Task: estimate the DFT (r2SCAN) result for orthorhombic Rb3Ge4 [Immm].
Answer: net moment 0.00 μB/atom

Task: estimate the DFT (r2SCAN) result for hexagonal LiPd [P-6m2].
Answer: net moment 0.00 μB/atom